r2SCAN gives Y2ZnO2 [I4/mmm] an E_form of -2.6 eV atom⁻¹. r2SCANh gives BeHgGe2As4 [I-4] an E_form of -0.1 eV atom⁻¹.